reaction Rh(MeCp)* → Rh* + (MeCp)* on Rh(111) by rev-vdW-DF2 (remark: this method puts whole depositions too far uphill) → energy of reaction with all species adsorbed separately 0.17 eV
amorphous InGaZnO<sub>4</sub> (a-InGaZnO<sub>4</sub>), Ga atom (bonded to 4 O; 3.69 Å from the defect) at an O vacancy (charge 0; the missing O was bonded to 1 In and 3 Zn; nearest metals Zn at 1.7 Å, Zn at 1.9 Å, In at 2.0 Å, Zn at 2.5 Å and Ga at 3.5 Å) by r2SCAN meta-GGA (remark: such values missed their lab check; a learned potential made the glass; it may ionize in a larger cell) → ⁷¹Ga quadrupole coupling C_Q (eQV_zz/h) 17.8 MHz, EFG asymmetry parameter η 0.87
(0001)-oriented β-Si<sub>3</sub>N<sub>4</sub> with 6.0 NH<sub>2</sub> and 6.0 NH surface species per nm², band of the symmetric N-H stretch of weakly hydrogen-bonded NH2 bonded to Si (one mode per cell) at the reacting site after the step N-MoCl4* + NH3 → N-MoCl3(NH2)* + HCl (earlier: MoCl5 binds at N-H and loses Cl as HCl; one surface proton had also moved), 1.5 nm² cell by rev-vdW-DF2 (remark: not checked against measurements; the product may have lower forms) → infrared intensity I<sub>⊥</sub> (per cell, field perpendicular to the surface plane) 5.7 km/mol
nitrogen incorporated in place of oxygen in the amorphous Ga<sub>2</sub>O<sub>3</sub> network, at an O site originally bonded to Ga at 1.82 Å, Ga at 1.84 Å, Ga at 1.89 Å by HSE06 hybrid DFT (remark: a learned potential made the glass; not checked against measurements, and a related check on crystals missed; a single hole may be bound too weakly; one site in one model) → (0/+) donor level below the conduction band 0.96 eV, (−/0) acceptor level below the conduction band 1.46 eV, (0/+) donor level above the valence band 2.48 eV, (−/0) acceptor level above the valence band 1.98 eV
zirconium(III) nitride (Fm-3m), Co hopping between interstitial positions by r2SCAN meta-GGA → q<sub>Bader</sub>(Co) at the transition state -0.02 e, μ(Co) at the transition state 0.0 μB, relaxation volume at the saddle point 15.5 Å3, closest Co-N contact in the saddle-point configuration 1.88 Å, closest Co-Zr contact in the saddle-point configuration 2.10 Å
gaseous BCl2(NHtBu), name: (tert-butylamino)dichloroborane by PBE0-D3(BJ)//ωB97X-D3(BJ) (remark: not checked against measurements; the ion is at best metastable) → vertical electron detachment energy of the anion 1.17 eV
titanium monoaluminide (P4/mmm), freestanding 0.7 nm thick membrane with (110) surface orientation, made, indices of the four-atom cell, 5 atomic layers, both faces Al-terminated, 300 K, current along [001] by RPBE on rescaled r2SCAN geometries (remark: not checked against measurements; functionals differ widely on its moments) → ballistic conductance per unit width 5.47 G₀/nm, ballistic conductance per unit cross-sectional area 0.597 ×10¹⁵ S/m², area-normalized ballistic conductance relative to bulk 0.834, σ/σ<sub>bulk</sub> (same constant τ) 0.620, G↑/(G↑ + G↓) in the ballistic limit (↑ = majority spin) 53 %
orthorhombic Hf<sub>0.5</sub>Zr<sub>0.5</sub>O<sub>2</sub> capacitor with TiN(111) electrodes and an excess of 5.6 oxygen atoms per nm², N atom (bonded to 5 Ti at 1.98 to 2.29 Å; 1.9 Å from the defect's centre; 0.7 Å into the electrode from the electrode's outer plane that the polarization points towards) at interstitial H (2.6 Å into the electrode from the electrode's outer plane that the polarization points towards) in a stack by PBEsol ΔSCF on r2SCAN geometries (remark: atoms' shifts narrowly missed their lab check; one small model of the interface; the oxide has a head-to-head domain wall) → N 1s core-level binding energy referenced to E<sub>F</sub> and calibrated against one experimental peak 397.44 eV, N 1s core-level shift relative to the mean binding energy inside the defect-free electrode 0.20 eV, N 1s ΔBE (initial-state part, ref. mean BE inside the electrode without the defect) 0.27 eV, final-state shift ΔE<sub>final</sub>(N 1s) from the defect-free electrode-interior average -0.07 eV
amorphous phase of In-Ga-Zn-O with 1:3:2 cation stoichiometry, O atom (neighbours Ga at 1.86 Å (which has 5 O), Ga at 1.89 Å (4 O), Zn at 2.02 Å (4 O); 2.46 Å from the defect) at interstitial H (charge 0; as H on metal; nearest metals Zn at 1.8 Å, Ga at 2.4 Å, Ga at 2.6 Å, Ga at 3.1 Å and Ga at 3.3 Å) by HSE06 on r2SCAN geometries (remark: a learned potential made the glass; this form is never the stable one in HSE06) → isotropic component of the ¹⁷O hyperfine tensor -31.1 MHz, principal ¹⁷O hyperfine coupling constant of smallest magnitude -21.8 MHz, intermediate-magnitude principal value of the ¹⁷O hyperfine tensor -21.9 MHz, ¹⁷O hyperfine principal value (largest in magnitude) -49.5 MHz
amorphous In-Ga-Zn oxide (In:Ga:Zn = 3:2:1), O atom (bonded to 2 In and 1 Ga; 2.61 Å from the defect) at an O vacancy (charge +2; the missing O was bonded to 3 In and 1 Ga; nearest metals In at 2.1 Å, In at 2.5 Å, In at 2.5 Å, Ga at 2.8 Å and Ga at 3.7 Å) by LAK on r2SCAN geometries (remark: such values missed their lab check; a learned potential made the glass) → ¹⁷O QCC (C_Q) 5.52 MHz
unsupported 4-cation-layer Hf<sub>0.5</sub>Zr<sub>0.5</sub>O<sub>2</sub> (110) slab cleaved from the tetragonal P42/nmc phase, indexed on a 3.6 × 3.6 × 5.2 Å cell, Hf and Zr in alternate planes, with 2 × (O replaced by 2 F) on each face per 26 Å² cell by r2SCAN on r2SCAN+rVV10 geometries (remark: not checked against measurements) → total energy of the corresponding bulk phase relative to the bulk m-phase (P21/c) 114.1 meV per cation
TiF<sub>4</sub> adsorbed on Ir(111)-(2×2)-O with 0.25 ML O in fcc hollows, coverage 0.98 per nm², intact by r2SCAN+rVV10 (remark: partly dissociated, with a bond stretched by over 18%; a bond of the surface opens) → shortest interfacial F-Ir bond, adsorbate F to substrate Ir 2.06 Å, shortest interfacial Ti-O bond, adsorbate Ti to substrate O 1.77 Å, largest change in d(Ti–F) from the free to the adsorbed molecule 0.330 Å
initially clean InP(110) after adsorption of 5.4 Cl atoms per nm², removal of one surface atom as InCl(g), 1.47 nm² cell by rev-vdW-DF2//r2SCAN+rVV10 (remark: not checked against measurements; a rebuilt layer, which a real surface needn't reach; an upper bound) → lowest-energy removal cost among the sites examined, any ligands taken off the surface 2.14 eV
product complex of the gas-phase ligand exchange Ni(CH2CHCH2)Cp + SiH3N(CH3)2 → Ni(N(CH3)2)Cp + SiH3CH2CHCH2, singlet by PW6B95-D3(BJ)//ωB97X-D3(BJ) (remark: not checked against measurements) → enthalpy at 298 K with respect to the infinitely separated reactants 58.4 kJ mol⁻¹
single chromium adatom on suspended monolayer PtS<sub>2</sub> (1T polytype) without defects, where it lands, in a periodic sheet of 48 atoms by HSE06+rVV10 on r2SCAN+rVV10 geometries → E<sub>HOMO</sub> vs. vacuum level on the side with the atom -5.06 eV, LUMO energy referenced to vacuum at the atom-bearing face -4.05 eV
gas-phase reaction Rh(acac)3 + NH3 → Rh(NH2)(acac)2 + Hacac, acac: acetylacetonato by ωB97M-V//PBE0-D3(BJ) (remark: not checked against measurements) → molar enthalpy of reaction, Δ_rH_m, at 298 K 148.1 kJ mol⁻¹, ΔG (298 K, 1 bar) 126 kJ mol⁻¹, ΔG (500 K, 1 bar) 109 kJ mol⁻¹, ΔG (700 K, 1 bar) 91 kJ mol⁻¹
hydroxyl-terminated cubic bixbyite In<sub>2</sub>O<sub>3</sub>(111) carrying 3.4 bridging OH groups per nm², after 1.1 OH groups per nm² were each replaced by one Cl, 1.78 nm² cell by r2SCAN+rVV10 → shift of the vacuum level from the unmodified surface, relative to the potential deep in the slab 0.71 eV
Pca2₁ Hf<sub>0.5</sub>Zr<sub>0.5</sub>O<sub>2</sub> with La on 12.5% and W on 6.25% of the cation sites, stress-free, one quasi-random Hf13Zr13La4W2O64 cell by r2SCAN+rVV10 → one third of the trace of the static dielectric tensor at fixed strain 28.1, static k value along the long a-axis at fixed strain 22.0, clamped static relative permittivity along b 32.1, low-frequency dielectric constant along [001], the polar axis, at constant strain 30.2
wurtzite aluminium nitride (P6<sub>3</sub>mc), substitutional Sb impurity at the N site, in its lowest form at each charge by DD-r2SCAN (remark: not checked against measurements) → P<sub>min</sub> (q = +1, E<sub>F</sub> at VBM), lowest principal value of the elastic dipole tensor P<sub>ij</sub> (P > 0 for expansion) 28.9 eV, intermediate principal component of the defect elastic dipole in charge state +1, Fermi energy at the valence-band maximum, positive for a defect that expands the host 31.7 eV, P<sub>max</sub>(q = +1, E<sub>F</sub> = E<sub>VBM</sub>), largest eigenvalue of the elastic dipole tensor (positive = expansion) 31.7 eV
the reaction SiOH* → OH* + Si* on Si-terminated tetragonal MoSi2(112) by harmonic transition-state theory on r2SCAN+rVV10//rev-vdW-DF2 (remark: the same calculation in rev-vdW-DF2 missed its lab check on barriers; the surface itself rearranges) → log10 of the forward rate coefficient in s⁻¹ at 200 °C 3.8, log10 of the forward rate coefficient in s⁻¹ at 300 °C 5.3, log10 of the forward rate coefficient in s⁻¹ at 400 °C 6.4
gaseous CoCl2(tmeda), name: dichloro(tetramethylethylenediamine)cobalt by ωB97X-D3(BJ) → r(Co-Cl) (center to ligand) 2.213 Å, r(Co-N) (center to ligand) 2.130 Å, θ_Cl-Co-Cl 131 degrees, smallest Cl–Co–N valence angle 107 degrees, largest angle subtended at Co by Cl and N 108 degrees, θ_N-Co-N 87 degrees
LiPd<sub>2</sub>Sn (Fm-3m) by r2SCAN meta-GGA (remark: not checked against measurements; the lattice has imaginary phonons at 295 K in one or more functionals) → areal ballistic conductance for transport normal to the (001) plane 0.908 ×10¹⁵ S/m², areal ballistic conductance for transport normal to the (110) plane 0.899 ×10¹⁵ S/m², areal ballistic conductance for transport normal to the (111) plane 0.917 ×10¹⁵ S/m², average Sharvin conductance per unit area over all plane orientations 0.906 ×10¹⁵ S/m²
the gas-phase dissociative ionization e⁻ + Ir(hfac)(CO)2 → Ir(CO)2 + hfac⁺ (rearranged) + 2 e⁻, hfac: hexafluoroacetylacetonato by ωB97M-V//ωB97X-D3(BJ) (remark: not checked against measurements) → thermodynamic energy threshold E<sub>thr</sub> at 0 K 14.52 eV
non-crystalline Al<sub>2</sub>O<sub>3</sub>, one He atom, at one cell's lowest site, centred 2.52 Å from the nearest atom of the undisturbed glass, closest contact He to Al 2.58 Å, at rest by r2SCAN+rVV10 (remark: a learned potential made the glass) → Bader effective charge of helium -0.03 e, maximum host-atom displacement 0.07 Å, strain energy E<sub>strain</sub> of the host glass 0.01 eV
Cl_O in amorphous In-Zn oxide (In:Zn = 2:1), at an O site originally bonded to In at 2.07 Å, In at 2.15 Å, In at 2.23 Å, In at 2.52 Å by DD-PBE0 (remark: a learned potential made the glass; not checked against measurements; one site in one model; includes a lasting rearrangement of the glass) → O-vacancy filling reaction energy vs. ½Cl<sub>2</sub> (q<sub>empty</sub> = 0, q<sub>filled</sub> = +1, E<sub>F</sub> at CBM, favorable below zero) -1.48 eV, O-vacancy filling reaction energy vs. ½Cl<sub>2</sub> (q<sub>empty</sub> = +2, q<sub>filled</sub> = +1, E<sub>F</sub> at CBM, favorable below zero) -2.33 eV
ferroelectric lithium metaniobate, interstitial Ru by r2SCAN with HSE06 band edges (remark: a lower state may be missing; less sure for a partly filled d or f shell; the host's gap is unsure; the guest may have taken a host atom's site) → (0/2+) transition level above the valence band 4.26 eV, (0/2+) transition level below the conduction band 0.77 eV
gallium monoarsenide (F-43m), As recoil, bonded to 4 Ga, 144-atom cell at 0 K, kicked about 3° off [111], 68° from pointing at a bonded neighbour, on a line that passes 2.1 Å from the Ga atom 4.2 Å ahead, one trajectory after a recoil of 11.9 eV by r2SCAN molecular dynamics → PKA displacement at t = 7.1 fs 0.39 Å, PKA displacement at t = 9.18 fs 0.50 Å, PKA displacement at t = 13.44 fs 0.72 Å, PKA displacement at t = 17.84 fs 0.95 Å, PKA displacement at t = 27.03 fs 1.39 Å, PKA displacement at t = 39.6 fs 1.95 Å
SnS-structured monolayer SnTe, at +2% strain along the armchair axis with the other axis held, relaxed from a polar start by HSE06 on r2SCAN+rVV10 geometries (remark: not checked against measurements) → theoretical energy band gap 1.18 eV
WCl<sub>6</sub> + SiI<sub>3</sub> → WCl<sub>5</sub> + SiClI<sub>3</sub> reaction with all species adsorbed on the Si-terminated (112) surface of the tetragonal phase of WSi<sub>2</sub> by harmonic transition-state theory on optB88-vdW//rev-vdW-DF2 (remark: the same calculation in rev-vdW-DF2 missed its lab check on barriers; an adsorbate has partly split; only an estimate, as no saddle converged; further bonds break past the saddle) → log10 of the backward rate constant in site⁻¹ s⁻¹ at 300 °C and unit coverages 0.1
shorted MIM capacitor with a wurtzite Al<sub>0.67</sub>Sc<sub>0.33</sub>N(0001) dielectric and Al(111) electrodes, 8 cation planes thick, ordered alloy with zigzag chains of the rarer cation, fcc Al strained to fit the film, abrupt single-domain model, with 1/3 F added for each outermost cation at its top interface, polarized toward the top interface by RPBE on r2SCAN+rVV10 geometries (remark: not checked against measurements; an electrode reconstructed) → E<sub>⊥</sub> in the film (normal to the film plane, negative if opposing P) -0.4 MV/cm
NiAl(110) with 1.1 Br per nm² on the terrace, etch step *AlBr + *Br → AlBr2(g) (the Al is an adatom, and takes Br from the terrace), 0.92 nm² cell by RPBE//r2SCAN+rVV10 (remark: not checked against measurements; a higher saddle may lie on the way; the open-shell product is less sure) → overall energy barrier, desorption included (largest energy rise from any state to any later state) 2.22 eV
adatom of S on the S face on free-standing monolayer MoSSe (Janus 2H) by HSE06 hybrid DFT (remark: such sites, shapes and spins missed their lab check) → total spin moment, charge state +1 1 μB, total spin moment, charge state 0 0.0 μB